crystal; system; method; remark; equilibrium charge state with E_F = E_VBM of Al0.25Ga0.75N [e]; charge state with the lowest formation energy for E_F at the CBM of Al0.25Ga0.75N [e]
a Ga vacancy near the interface of SiO2 on the polar faces of Al0.25Ga0.75N; 3.9 Å into the Al0.25Ga0.75N from interface 2, the N face, (000-1), of Al0.25Ga0.75N against SiO2, at a site bonded to 4 N; TASK; "one site in one model; shallow levels aren't counted; the defect moves or rebonds away from this site"; 3; -3